NbSn (space group P6/mmm)
functional: r²SCAN
formation energy: -0.1 eV/atom

Ca2SiO3(CN2) (space group P-62m)
functional: PBE0
static dielectric constant: 8

IrPTe (space group P213), temperature: 300
functional: Boltzmann equation in r2SCAN
mean lattice thermal conductivity in r2SCAN at 300 K: 36.3 W/(m K)
lattice thermal conductivity in its worst direction at 300 K by the Boltzmann equation in r2SCAN: 36.31 W/(m K)
ratio of the best direction's lattice thermal conductivity to the worst's at 300 K by the Boltzmann equation in r2SCAN: 1.00
mean width of the phonons, as a share of their frequency, at 300 K by the Boltzmann equation in r2SCAN: 0.20 %
share of the lattice thermal conductivity that is tunnelling between modes at 300 K by the Boltzmann equation in r2SCAN: 0.21 %

(100)-oriented KFePtO4 surface (space group P2/c)
functional: r2SCAN+U
surface energy: 0.4 J/m2

ScHf2ZrOs4 (space group I4/mmm), spin-orbit: if heavy
functional: the Boltzmann equation for a metal (on r2SCAN's electron-phonon coupling, with PBEsol's spin-orbit correction)
phonon-limited resistivity at 300 K in r2SCAN, with any correction for spin-orbit coupling: 3.51 μΩ cm
phonon-limited resistivity at 300 K along the best direction in r2SCAN, with any correction for spin-orbit coupling: 3.49 μΩ cm
ratio of the highest to the lowest resistivity by direction in r2SCAN, with any correction for spin-orbit coupling: 1.01
mean free path of electrons at 300 K in r2SCAN, with any correction for spin-orbit coupling: 55.0 nm
Drude lifetime of the electrons at 300 K: 57.6 fs
resistivity at 300 K of a square wire 8 nm wide in r2SCAN, with any correction for spin-orbit coupling: 25.0 μΩ cm

Cu3VSeS3 (space group R3m)
functional: r2SCAN+rVV10
density: 4.43 g/cm³
energy above competing phases: -1 meV/atom
cohesive energy: 4.32 eV/atom

TiAuIn (space group F-43m)
functional: r²SCAN
volume: 21 Å³/atom

BeAl2S4 (space group Fd-3m), temperature: 300
functional: HSE
lattice thermal conductivity along c at 300 K by the Boltzmann equation in HSE06: 15.33 W/(m K)

MnFe2Pt (space group P4/mmm)
functional: r²SCAN
bulk modulus: 160 GPa

YCuTe2 (space group P3m1), temperature: 900, bands: hse06, carriers: holes, doping: 19
functional: strained cells' levels (r2SCAN, without spin-orbit coupling)
holes' deformation potential: 1.7 eV

V2SnC MAX phase (space group P63/mmc), start: r²SCAN
functional: G0W0 from r2SCAN
lifetime of electrons at 2 eV by G0W0: 2.9 fs
inelastic mean free path of electrons at 2 eV by G0W0: 0.8 nm
lifetime of holes at 2 eV by G0W0: 5.0 fs
inelastic mean free path of holes at 2 eV by G0W0: 1.8 nm
inelastic mean free path of electrons at 5 eV by G0W0: 0.6 nm

Rb2SnTe4 (space group P21/m)
functional: r2SCAN+rVV10
shear modulus: 7 GPa
Young's modulus: 19 GPa

NaAgAs2Se4 (space group Pc)
functional: r2SCAN with the gap of HSE06, with independent particles
highest principal refractive index at 1550 nm: 3.19

RaInO3 (space group Pm-3m)
functional: r²SCAN
net magnetic moment: 0.2 μB/atom

Sr4As2O (space group I4/mmm), (001) surface
functional: r2SCAN+rVV10
surface energy: 0.7 J/m2

AgPbZrVO6 (space group R3m)
functional: r²SCAN
formation energy: -2.2 eV/atom